formula & case & functional & remark & reaction barrier from the adsorbed state [eV] & transition-state energy relative to the separated reactants [eV] \\
\hline
aminated monoclinic HfO$_{2}$(001) surface with 3.8 NH$_{2}$ and 3.8 OH groups per nm² (all in bridging sites) & reaction MoO2Cl2 → MoO2Cl* + Cl*, 1.06 nm² surface unit cell & optB88-vdW//r²SCAN+rVV10 & r2SCAN+rVV10 missed its lab check on barriers; a lower path may exist; the slab has a lower form & 0.72 & -0.96 \\